compound  symmetry  method  softest optical mode frequency at q = 0 (negative if unstable) [cm^-1]
WC-type NbN  P-6m2  MACE-MPA-0 (machine-learned potential)  525.0